Simulation summary

cubic boron nitride (110) on cubic sodium sulfide (110)
functional: r2SCAN+rVV10 with HSE06 band edges
valence band offset ΔEv (positive if lower in the substrate): -0.455 eV
conduction band offset ΔEc (positive if lower in the substrate): 1.75 eV

tetragonal barium tritelluride (101) on rhombohedral alumina(0001)
functional: r2SCAN+rVV10 with HSE06 band edges
valence band offset ΔEv (positive if lower in the substrate): 2.16 eV
conduction band offset ΔEc (positive if lower in the substrate): -4.65 eV

Fd-3m ZnFe2O4(111) on P63mc AlN(10-10)
functional: r2SCAN+rVV10 with HSE06 band edges
valence band offset ΔEv (positive if lower in the substrate): -0.329 eV
conduction band offset ΔEc (positive if lower in the substrate): -3.09 eV

rhombohedral silver indium oxide (01-12) on titanium dioxide (100) [P42/mnm]
functional: r2SCAN+rVV10 with HSE06 band edges
valence band offset ΔEv (positive if lower in the substrate): 1.10 eV
conduction band offset ΔEc (positive if lower in the substrate): -0.655 eV

tetragonal Ba2OTe(001) on hexagonal cadmium selenide (10-10)
functional: r2SCAN+rVV10 with HSE06 band edges
valence band offset ΔEv (positive if lower in the substrate): 0.304 eV
conduction band offset ΔEc (positive if lower in the substrate): 1.26 eV

cubic ScPdSb(110) on tetragonal hafnium silicate (101)
functional: r2SCAN+rVV10 with HSE06 band edges
valence band offset ΔEv (positive if lower in the substrate): 5.13 eV
conduction band offset ΔEc (positive if lower in the substrate): -1.76 eV

trigonal lead metaantimonate (10-11) on orthorhombic tantalum(V) nitride (001)
functional: r2SCAN+rVV10 with HSE06 band edges
valence band offset ΔEv (positive if lower in the substrate): -1.27 eV
conduction band offset ΔEc (positive if lower in the substrate): -0.293 eV

Fm-3m CrN(100) on Fm-3m MgO(100)
functional: r2SCAN+rVV10 with HSE06 band edges
valence band offset ΔEv (positive if lower in the substrate): 3.24 eV
conduction band offset ΔEc (positive if lower in the substrate): -1.83 eV